GGA-PBEsol run on bcc W Σ9(114)[1-10] STGB (interstitial C at the boundary), C boundary coverage Γ = 1/(0.21 nm²), extension normal to the boundary at 0 K with the in-plane lattice clamped, bicrystal with 34 sites, least width 4.5 Å and 13 Å between adjacent boundaries (remark: not checked against measurements) finished: change in ideal tensile strength (ITS) with respect to the undoped grain boundary = 19.5 %